the ZnLi7P (01-11) surface (#156) was studied in r2SCAN meta-GGA, where its surface energy per unit area equals 0.54 J m⁻².
The (10-11) surface of CdZn4Te5 (P3m1) was studied in r²SCAN+rVV10 (remark: may be polar), where its surface energy per unit area equals 0.46 J m⁻².
the Cu11NiGe4 (201) surface (#11) (no spin) was studied in r2SCAN meta-GGA, where its surface energy per unit area equals 1.12 J m⁻².
The (105) surface of V4Mo3Tc (I4/mmm) was studied in r2SCAN meta-GGA, where its surface energy per unit area equals 3.31 J m⁻².
Within r²SCAN+rVV10, the digallium tritelluride (101) surface (#82) (remark: may be polar) is found to have a surface energy per unit area of 0.42 J m⁻².
the RuPdSbTe3 (001) surface (#4) was studied in r²SCAN+rVV10, where its surface energy per unit area equals 0.73 J m⁻².
the Ta3TiLiN5 (031) surface (#25) was studied in r2SCAN meta-GGA, where its surface energy per unit area equals 2.39 J m⁻².
Within r2SCAN meta-GGA, the AlKSe2 (100) surface (#140) is found to have a surface energy per unit area of 0.25 J m⁻².
The (10-16) surface of Ba2MnPd2 (P-3m1) was studied in r2SCAN meta-GGA, where its surface energy per unit area equals 0.42 J m⁻².
Within r2SCAN meta-GGA, the IrTbP (103) surface (#109) is found to have a surface energy per unit area of 1.54 J m⁻².
Within r²SCAN+rVV10, the (01-18) surface of CuPt-ordered InGaAs2 (R3m) is found to have a surface energy per unit area of 0.73 J m⁻².
Within r2SCAN meta-GGA, the TiGa5ZnN7 (010) surface (#8) is found to have a surface energy per unit area of 1.95 J m⁻².
Within r2SCAN meta-GGA, the Co5Ge (01-11) surface (#164) is found to have a surface energy per unit area of 2.10 J m⁻².
The (10-14) surface of LiMoIn26P26 (R3m) was studied in r²SCAN+rVV10 (remark: may be polar), where its surface energy per unit area equals 0.78 J m⁻².
Within r2SCAN meta-GGA, the PdMnTe (210) surface (#216) is found to have a surface energy per unit area of 0.73 J m⁻².
Within r2SCAN meta-GGA, the (100) surface of Mg4Cd4Se3S5 (P-4m2) (remark: perhaps lowered by a distortion) is found to have a surface energy per unit area of 0.54 J m⁻².
Within r2SCAN meta-GGA, the (001) surface of Hf4ZnC3Br (P21/m) is found to have a surface energy per unit area of 0.76 J m⁻².
Within r2SCAN meta-GGA, the strontium gallium tantalate (211) surface (#87) (remark: may be polar) is found to have a surface energy per unit area of 1.89 J m⁻².
Within r2SCAN meta-GGA, the (31-2) surface of SrLa8Zr7N16 (P-1) is found to have a surface energy per unit area of 0.88 J m⁻².
the Pd5Ge3 (021) surface (#15) was studied in r2SCAN meta-GGA, where its surface energy per unit area equals 1.03 J m⁻².
Within r2SCAN meta-GGA, the Os6Y2Ca2KSi6 (001) surface (#139) is found to have a surface energy per unit area of 0.20 J m⁻².
the PtRuAs (211) surface (#225) was studied in r²SCAN+rVV10, where its surface energy per unit area equals 1.90 J m⁻².
Within r2SCAN meta-GGA, the AlZrPt2 (10-16) surface (#194) is found to have a surface energy per unit area of 2.04 J m⁻².
Within r2SCAN meta-GGA, the (001) surface of Mg16Hf16PN31 (Fmm2) is found to have a surface energy per unit area of 1.07 J m⁻².